Computed values

WSSe (space group P-3m1); GFN1-xTB (tight binding); second-order elastic constant C33: 80.59 GPa; second-order elastic constant C44: 14.53 GPa; Poisson's ratio (Voigt–Reuss–Hill average): 0.232
Mg5ZnS6 (space group No. 123); r2SCAN; second-order elastic constant C33: 150.8 GPa; second-order elastic constant C44: 60.09 GPa
AlIn2GaO6 (space group No. 146); PBE; second-order elastic constant C33: 261.7 GPa; second-order elastic constant C44: 67.10 GPa; Poisson's ratio (Voigt–Reuss–Hill average): 0.313; polycrystalline longitudinal elastic wave velocity vl: 6.696 km/s; polycrystalline shear wave velocity: 3.494 km/s; ΘD (elastic): 519.6 K
MgCdO2 (space group P3m1); r2SCAN; second-order elastic constant C33: 198.0 GPa; second-order elastic constant C44: 25.98 GPa; Poisson's ratio (Voigt–Reuss–Hill average): 0.374; polycrystalline longitudinal elastic wave velocity vl: 5.505 km/s; polycrystalline shear wave velocity: 2.473 km/s; ΘD (elastic): 344.6 K
wurtzite GaAs (space group P63mc); LDA; second-order elastic constant C33: 165.4 GPa; second-order elastic constant C44: 36.50 GPa
GaIn2N3 (space group No. 164), lattice fixed to that of AlIn2N3; PBE; second-order elastic constant C33: 403.1 GPa; second-order elastic constant C44: 106.3 GPa; Poisson's ratio (Voigt–Reuss–Hill average): 0.282; polycrystalline longitudinal elastic wave velocity vl: 6.478 km/s; polycrystalline shear wave velocity: 3.569 km/s; ΘD (elastic): 524.8 K
Ba3ZrSn2O9 (space group P-3m1); PBEsol; second-order elastic constant C33: 276.5 GPa; second-order elastic constant C44: 99.03 GPa
GeSi7 (space group No. 121); LDA; second-order elastic constant C33: 150.0 GPa; second-order elastic constant C44: 73.09 GPa; Poisson's ratio (Voigt–Reuss–Hill average): 0.225; Vickers hardness predicted by an empirical model: 9.114 GPa; polycrystalline longitudinal elastic wave velocity vl: 7.856 km/s; polycrystalline shear wave velocity: 4.679 km/s